Relaxed structures from a DFT study of an O vacancy holding one H in amorphous In-Si oxide (In:Si = 14:1)

They can include metastable forms and reference structures, such as a clean host or a free molecule. Learned potentials proposed many of the starting structures, and made any amorphous part.

A periodic cell (HIn56O91Si4, charge +1), relaxed in r2SCAN:
152
Lattice="12.5791 0 0 0 12.5791 0 0 0 12.5791" pbc="T T T"
In 2.335 10.458 0.029
O 2.983 4.896 0.102
O 6.206 8.813 0.199
O 0.349 9.81 0.166
O 7.526 6.369 0.307
In 8.431 4.293 0.416
O 12.158 4.713 0.613
In 7.589 0.509 0.812
O 5.427 0.128 0.949
In 0.289 0.672 0.937
In 3.603 1.373 1.042
O 11.112 1.936 1.156
O 1.61 2.367 1.208
O 7.652 2.581 1.235
O 3.859 7.146 1.236
O 11.137 7.87 1.343
O 7.49 10.717 1.303
O 9.759 5.462 1.41
O 4.546 3.277 1.541
In 0.2 6.505 1.474
In 6.089 7.139 1.611
In 5.298 10.599 1.581
O 10.698 10.96 1.606
O 3.195 10.191 1.918
In 12.212 9.573 2.256
In 11.242 4.043 2.454
In 6.378 3.403 2.633
O 1.53 5.285 2.645
O 1.07 8.056 2.745
O 8.46 0.089 2.839
In 3.45 4.768 2.82
O 5.38 8.687 2.819
O 2.998 0.815 2.925
O 5.404 5.516 2.883
In 9.078 10.559 2.931
O 0.019 0.559 2.97
In 10.392 1.018 2.962
In 3.171 8.269 3.009
In 9.785 7.12 3.07
O 9.718 2.901 3.357
O 11.551 6.015 3.369
O 0.904 10.863 3.49
In 1.462 2.143 3.577
O 5.304 11.398 3.622
In 3.087 11.521 3.603
O 7.623 4.603 3.848
O 10.607 9.244 3.791
O 6.045 1.894 3.966
O 12.424 3.297 4.113
In 0.813 6.436 4.345
In 6.882 0.021 4.438
O 3.043 3.357 4.443
Si 0.122 12.014 4.413
O 2.987 6.719 4.537
O 7.772 10.365 4.617
O 11.045 12.303 4.563
In 5.724 9.547 4.707
O 3.393 9.723 4.664
In 6.337 5.823 4.869
O 1.288 0.445 5.098
In 8.712 3.359 5.125
O 5.633 7.628 5.59
O 0.346 8.11 5.646
In 4.99 2.434 5.671
O 9.489 7.62 5.696
H 8.693 8.174 5.682
O 9.928 5.034 5.8
In 11.158 9.303 5.83
O 0.072 10.928 5.832
In 1.776 9.755 5.921
O 8.365 0.182 6.016
O 4.927 4.665 6.042
O 0.463 5.395 6.144
O 10.19 2.346 6.216
In 11.677 3.781 6.154
O 5.613 0.432 6.29
In 2.322 3.974 6.346
O 7.093 3.038 6.427
In 10.476 0.372 6.514
In 3.858 6.873 6.49
Si 9.21 6.216 6.63
O 7.614 5.975 6.658
O 5.992 10.037 6.716
In 8.057 10.701 6.863
O 10.149 10.857 6.947
O 0.763 2.714 7.022
O 3.437 2.263 7.109
In 1.563 0.65 7.19
O 2.728 11.351 7.269
O 2.462 8.419 7.388
In 0.621 7.083 7.546
In 7.347 1.252 7.561
O 2.549 5.617 7.567
In 4.999 11.577 7.778
O 12.08 0.261 7.944
In 6.134 4.568 7.851
O 11.625 8.781 7.984
O 8.264 8.87 7.973
O 9.933 6.466 8.05
In 6.237 8.312 8.097
O 5.123 6.522 8.203
O 11.36 4.053 8.442
O 7.134 11.842 8.445
In 11.613 10.877 8.564
O 6.008 2.471 8.756
In 2.608 9.918 8.92
O 4.692 9.683 9.025
In 0.384 3.018 9.136
O 1.859 1.389 9.199
O 8.81 1.392 9.175
In 3.935 2.116 9.252
O 7.724 4.668 9.25
In 9.854 8.329 9.26
O 4.297 0.013 9.448
In 9.84 4.817 9.495
O 1.151 7.031 9.527
In 2.917 5.728 9.608
O 0.825 10.819 9.677
O 4.339 4.18 9.825
O 10.031 10.726 9.97
O 6.555 7.951 10.179
In 8.348 12.105 10.178
In 7.495 2.712 10.286
O 1.571 4.245 10.307
In 0.965 0.171 10.584
O 9.252 6.501 10.649
In 7.086 6.114 10.765
O 2.581 9.185 10.913
In 0.598 8.355 11.041
O 11.116 8.453 11.023
In 4.849 8.881 10.991
O 12.477 2.203 11.057
O 3.962 6.817 11.214
O 6.945 0.967 11.305
O 9.405 3.419 11.251
O 7.019 10.79 11.257
In 5.186 12.45 11.309
O 4.027 1.84 11.557
In 10.532 1.639 11.718
O 6.64 4.196 11.673
O 11.889 12.373 11.812
In 4.636 3.796 11.93
O 9.26 0.004 12.124
In 10.741 10.571 12.06
O 4.403 10.662 12.102
In 1.079 3.726 12.251
O 8.937 9.189 12.325
Si 3.059 6.526 12.548
O 1.525 7.039 12.467
In 9.753 7.226 12.525
Si 7.472 9.826 12.467
O 2.042 12.53 12.464

A periodic cell (HIn56O91Si4, charge +1), relaxed in HSE06:
152
Lattice="12.5791 0 0 0 12.5791 0 0 0 12.5791" pbc="T T T"
In 2.326 10.45 0.037
O 2.992 4.887 0.129
O 6.196 8.828 0.201
O 0.355 9.789 0.162
O 7.491 6.35 0.307
In 8.41 4.283 0.408
O 12.192 4.698 0.684
In 7.579 0.51 0.802
O 5.434 0.103 0.954
In 0.287 0.673 0.959
In 3.598 1.344 1.053
O 11.111 1.921 1.168
O 1.616 2.355 1.207
O 7.633 2.58 1.234
O 3.851 7.174 1.21
O 11.146 7.856 1.318
O 7.499 10.701 1.308
O 9.756 5.445 1.36
In 0.205 6.513 1.499
O 4.546 3.241 1.551
In 6.071 7.142 1.6
In 5.308 10.582 1.576
O 10.68 10.918 1.58
O 3.21 10.178 1.906
In 12.201 9.569 2.253
In 11.243 4.067 2.484
In 6.366 3.358 2.647
O 1.582 5.36 2.666
O 8.466 0.084 2.835
In 3.451 4.71 2.783
O 5.383 5.503 2.85
O 1.067 8.077 2.752
O 5.371 8.682 2.811
O 2.978 0.8 2.927
In 9.081 10.553 2.929
O 0.01 0.594 2.981
In 10.382 1.03 2.967
In 9.759 7.122 3.035
In 3.168 8.256 3.021
O 9.735 2.913 3.356
O 11.554 6.039 3.362
O 0.902 10.906 3.437
In 1.458 2.135 3.611
O 5.315 11.382 3.622
In 3.092 11.504 3.571
O 7.589 4.553 3.848
O 10.621 9.28 3.795
O 6.017 1.862 3.979
O 12.453 3.338 4.121
In 6.886 0.007 4.445
O 3.022 3.372 4.444
In 0.816 6.451 4.363
Si 0.126 12.024 4.396
O 11.047 12.301 4.544
O 2.958 6.792 4.603
O 7.772 10.368 4.62
In 5.739 9.54 4.699
O 3.382 9.746 4.655
In 6.333 5.826 4.814
O 1.262 0.466 5.112
In 8.749 3.387 5.125
O 5.626 7.612 5.51
H 8.731 8.133 5.536
In 5.016 2.429 5.695
O 9.542 7.655 5.744
O 0.352 8.126 5.663
O 9.976 5.041 5.799
In 11.178 9.328 5.819
O 0.098 10.922 5.788
In 1.796 9.758 5.929
O 8.361 0.171 6.022
O 4.977 4.638 6.008
O 10.229 2.341 6.168
In 11.708 3.782 6.167
O 0.491 5.412 6.17
O 5.627 0.427 6.31
O 7.145 3.015 6.415
In 2.346 3.987 6.359
In 10.47 0.367 6.479
In 3.895 6.89 6.505
O 7.662 5.961 6.584
Si 9.249 6.226 6.614
O 6.003 10.007 6.726
In 8.069 10.685 6.871
O 10.154 10.859 6.936
O 3.447 2.271 7.098
O 0.787 2.741 7.052
In 1.542 0.648 7.2
O 2.732 11.362 7.278
O 2.47 8.441 7.406
In 0.648 7.114 7.538
In 7.341 1.241 7.564
O 2.612 5.619 7.587
In 6.242 4.594 7.761
In 5.016 11.566 7.781
O 12.065 0.255 7.896
O 11.632 8.813 7.985
O 5.239 6.524 8.126
O 9.934 6.456 8.054
O 8.268 8.899 8.054
In 6.256 8.345 8.161
O 7.148 11.829 8.44
O 11.322 4.002 8.458
In 11.602 10.898 8.571
O 6.004 2.537 8.723
In 2.6 9.944 8.926
O 4.681 9.694 9.048
O 1.848 1.388 9.209
O 8.764 1.398 9.171
In 3.945 2.114 9.225
In 0.358 3.001 9.153
In 9.891 8.313 9.244
O 7.732 4.682 9.254
O 4.347 0.042 9.432
In 9.835 4.811 9.505
O 1.117 7.03 9.517
In 2.822 5.681 9.647
O 0.834 10.882 9.647
O 4.207 4.127 9.896
O 10.053 10.791 9.99
O 6.492 7.922 10.22
In 8.342 12.118 10.184
In 7.473 2.715 10.275
O 1.435 4.283 10.35
In 0.96 0.182 10.615
O 9.258 6.488 10.661
In 7.093 6.105 10.77
O 2.547 9.198 10.906
O 11.118 8.469 10.997
In 4.806 8.87 11.008
O 12.46 2.181 11.066
In 0.591 8.329 11.057
O 3.898 6.809 11.192
O 6.923 0.976 11.298
O 9.384 3.403 11.254
O 7.03 10.806 11.271
In 5.18 12.446 11.312
O 4.026 1.8 11.592
O 6.613 4.189 11.653
In 10.527 1.644 11.751
O 11.894 12.37 11.848
In 4.622 3.757 11.942
O 9.241 0.042 12.123
In 10.749 10.566 12.052
O 4.388 10.661 12.089
In 1.06 3.71 12.281
O 8.926 9.174 12.303
O 1.504 7.007 12.467
In 9.737 7.222 12.531
Si 7.473 9.826 12.467
O 2.024 12.513 12.484
Si 3.044 6.514 12.552

A periodic cell (HIn56O91Si4, charge +1), relaxed in r2SCAN:
152
Lattice="12.5791 0 0 0 12.5791 0 0 0 12.5791" pbc="T T T"
H 5.449 5.826 0.11
In 2.353 10.485 0.068
O 2.958 4.947 0.153
O 6.253 8.792 0.154
O 0.352 9.833 0.186
O 7.908 6.482 0.321
In 8.603 4.396 0.52
O 12.069 4.696 0.699
In 7.598 0.581 0.814
O 5.449 0.141 0.956
In 0.355 0.734 0.956
In 3.643 1.417 1.019
O 11.143 1.966 1.187
O 1.649 2.424 1.223
O 3.666 7.34 1.191
O 7.769 2.643 1.266
O 7.478 10.705 1.322
In 5.897 7.042 1.403
O 11.062 7.77 1.426
In 0.218 6.461 1.543
O 4.623 3.281 1.558
In 5.307 10.596 1.605
O 10.704 11.008 1.622
O 9.652 5.353 2.026
O 3.207 10.235 1.954
In 12.204 9.572 2.224
In 11.248 3.969 2.595
In 6.452 3.409 2.655
O 1.627 5.308 2.676
O 8.434 0.112 2.812
In 3.499 4.678 2.775
O 1.044 8.063 2.753
O 5.434 8.636 2.772
O 3.011 0.821 2.893
In 10.403 0.945 2.905
O 5.388 5.558 2.929
In 9.066 10.619 2.915
O 0.048 0.56 2.979
In 3.158 8.309 3.029
In 10.072 7.024 3.333
O 9.757 2.77 3.493
O 11.764 5.93 3.456
O 0.894 10.841 3.453
In 1.502 2.111 3.632
O 5.295 11.389 3.639
In 3.09 11.551 3.643
O 10.531 9.186 3.687
O 7.587 4.579 3.946
O 6.053 1.896 3.978
O 12.474 3.249 4.188
In 0.947 6.428 4.415
Si 0.121 11.968 4.399
In 6.874 0.023 4.454
O 3.076 3.341 4.472
O 11.036 12.253 4.516
O 3.02 6.823 4.607
O 7.757 10.427 4.57
In 5.742 9.525 4.689
O 3.378 9.745 4.688
In 6.281 5.812 4.923
O 1.325 0.365 5.098
In 8.714 3.313 5.189
O 9.588 7.499 5.415
O 5.626 7.647 5.61
In 5.021 2.436 5.707
O 0.305 8.091 5.654
O 9.951 4.962 5.754
In 11.044 9.192 5.802
O 0.018 10.865 5.784
In 1.734 9.739 5.921
O 8.368 0.199 6.022
O 4.904 4.641 6.108
In 11.701 3.764 6.194
O 0.507 5.372 6.181
O 5.625 0.435 6.311
O 10.191 2.344 6.36
In 2.388 3.986 6.389
In 10.49 0.356 6.459
O 7.087 3.035 6.476
Si 9.255 6.26 6.462
O 7.658 5.98 6.61
In 3.851 6.957 6.555
O 6.014 10.049 6.71
In 8.064 10.692 6.839
O 10.147 10.83 6.888
O 0.814 2.716 7.047
In 1.612 0.672 7.205
O 3.474 2.262 7.166
O 2.74 11.367 7.275
O 2.418 8.446 7.42
In 7.378 1.269 7.607
O 2.569 5.649 7.596
In 0.574 7.071 7.561
In 5.028 11.587 7.801
O 12.113 0.253 7.872
In 6.146 4.594 7.901
O 9.979 6.512 7.904
O 11.625 8.798 7.979
O 8.283 8.914 8.012
In 6.289 8.309 8.098
O 5.156 6.554 8.192
O 11.44 4.119 8.449
In 11.623 10.894 8.508
O 7.17 11.861 8.451
O 6.053 2.499 8.822
In 2.612 9.966 8.923
O 4.7 9.685 9.024
O 1.89 1.405 9.232
O 8.843 1.447 9.232
In 0.425 3.034 9.159
In 9.888 8.318 9.198
In 3.984 2.159 9.331
O 7.764 4.715 9.265
In 9.86 4.884 9.388
O 4.324 0.029 9.483
O 1.084 7.03 9.536
In 2.891 5.742 9.628
O 0.809 10.849 9.668
O 4.396 4.259 9.861
O 10.075 10.843 9.953
O 6.536 7.912 10.197
In 8.372 12.148 10.19
In 7.561 2.764 10.346
O 1.595 4.252 10.348
O 9.355 6.587 10.549
In 0.991 0.18 10.596
In 7.191 6.135 10.848
O 2.554 9.263 10.921
In 0.599 8.406 11.024
O 11.125 8.569 11.017
In 4.832 8.873 10.985
O 12.5 2.244 11.081
O 3.781 6.915 11.179
O 6.98 0.994 11.33
O 9.503 3.528 11.31
O 7.017 10.843 11.264
In 5.226 12.453 11.331
O 4.13 1.96 11.583
In 10.56 1.71 11.742
O 6.814 4.211 11.73
O 11.942 12.435 11.857
In 4.741 3.963 11.986
In 10.741 10.699 12.041
O 9.3 0.055 12.148
O 4.428 10.65 12.129
In 1.052 3.79 12.293
O 8.97 9.325 12.309
O 1.374 6.983 12.427
In 9.823 7.413 12.417
Si 2.946 6.578 12.541
Si 7.469 9.865 12.462
O 2.094 12.564 12.462

A periodic cell (HIn56O91Si4, charge +1), relaxed in HSE06:
152
Lattice="12.5791 0 0 0 12.5791 0 0 0 12.5791" pbc="T T T"
H 5.485 5.895 0.089
In 2.351 10.478 0.076
O 2.962 4.946 0.162
O 6.258 8.801 0.156
O 0.365 9.812 0.179
O 7.982 6.466 0.282
In 8.603 4.411 0.552
In 7.588 0.597 0.811
O 12.078 4.692 0.761
O 5.456 0.129 0.966
In 0.36 0.74 0.981
In 3.633 1.397 1.026
O 11.149 1.96 1.2
O 1.654 2.421 1.209
O 3.634 7.372 1.174
O 7.747 2.657 1.26
O 7.481 10.688 1.337
In 5.843 7.062 1.404
O 11.067 7.747 1.391
O 4.613 3.261 1.562
In 0.235 6.468 1.561
In 5.314 10.592 1.607
O 10.687 10.975 1.604
O 3.222 10.23 1.945
O 9.621 5.336 2.104
In 12.198 9.57 2.202
In 11.249 3.991 2.638
In 6.428 3.354 2.664
O 1.675 5.374 2.69
O 8.434 0.113 2.806
In 3.496 4.639 2.773
O 1.035 8.084 2.757
O 5.417 8.642 2.766
O 2.99 0.818 2.893
In 10.396 0.95 2.9
O 5.361 5.558 2.91
In 9.065 10.624 2.913
O 0.038 0.602 2.995
In 3.142 8.31 3.039
In 10.098 7.034 3.304
O 0.888 10.888 3.37
O 9.77 2.765 3.485
O 11.79 5.955 3.458
O 5.298 11.376 3.647
In 3.091 11.544 3.612
In 1.499 2.1 3.678
O 10.523 9.178 3.665
O 7.533 4.511 3.95
O 6.015 1.855 3.99
O 12.502 3.285 4.203
In 0.958 6.424 4.438
Si 0.123 11.968 4.365
In 6.874 0.007 4.468
O 3.053 3.354 4.484
O 11.032 12.229 4.479
O 7.756 10.431 4.569
O 2.998 6.887 4.661
In 5.751 9.523 4.686
O 3.358 9.771 4.676
In 6.269 5.806 4.875
O 1.304 0.363 5.107
In 8.743 3.316 5.176
O 9.63 7.482 5.395
O 5.623 7.632 5.536
In 5.046 2.425 5.735
O 10 4.942 5.719
O 0.32 8.092 5.668
O 0.035 10.834 5.708
In 11.067 9.194 5.775
In 1.752 9.741 5.934
O 8.365 0.18 6.037
O 4.95 4.61 6.083
In 11.728 3.748 6.21
O 0.536 5.375 6.216
O 5.643 0.429 6.339
O 10.228 2.317 6.304
In 10.49 0.331 6.414
In 2.411 3.988 6.418
Si 9.297 6.234 6.418
O 7.136 3.002 6.464
O 7.705 5.931 6.532
In 3.891 6.968 6.571
O 6.026 10.026 6.723
In 8.075 10.685 6.85
O 10.154 10.808 6.863
O 0.836 2.725 7.078
In 1.592 0.66 7.217
O 3.481 2.257 7.16
O 2.739 11.37 7.29
O 2.438 8.461 7.431
In 7.378 1.263 7.621
O 2.632 5.651 7.618
In 0.609 7.096 7.55
O 12.103 0.217 7.809
In 6.272 4.616 7.804
In 5.047 11.577 7.81
O 9.992 6.474 7.872
O 11.628 8.813 7.966
O 8.294 8.922 8.05
O 5.277 6.547 8.116
In 6.304 8.345 8.162
O 11.391 4.039 8.456
In 11.603 10.898 8.52
O 7.188 11.853 8.455
O 6.048 2.571 8.8
In 2.606 9.98 8.931
O 4.693 9.692 9.046
In 9.921 8.258 9.146
O 1.874 1.396 9.247
O 8.791 1.479 9.241
In 0.399 3.011 9.178
In 3.995 2.153 9.312
O 7.776 4.733 9.28
In 9.859 4.87 9.393
O 4.375 0.052 9.472
O 1.059 7.049 9.524
O 0.812 10.892 9.645
In 2.795 5.705 9.669
O 4.242 4.202 9.934
O 10.099 10.958 9.975
O 6.494 7.894 10.229
In 8.364 12.183 10.202
In 7.528 2.785 10.358
O 1.435 4.309 10.385
O 9.384 6.596 10.511
In 0.983 0.181 10.628
In 7.207 6.139 10.863
O 2.533 9.274 10.917
In 0.592 8.399 11.04
O 11.124 8.603 10.971
In 4.805 8.864 11.003
O 12.477 2.223 11.089
O 3.741 6.908 11.165
O 6.962 1.01 11.334
O 9.479 3.534 11.345
O 7.023 10.874 11.287
In 5.221 12.454 11.342
O 4.13 1.911 11.606
O 6.762 4.229 11.727
In 10.553 1.731 11.781
O 11.953 12.437 11.904
In 4.708 3.924 11.987
In 10.723 10.735 12.034
O 4.424 10.648 12.126
O 9.287 0.097 12.16
In 1.017 3.783 12.321
O 8.967 9.345 12.287
O 1.356 6.957 12.419
In 9.837 7.454 12.368
Si 2.932 6.572 12.541
Si 7.468 9.876 12.467
O 2.083 12.547 12.482
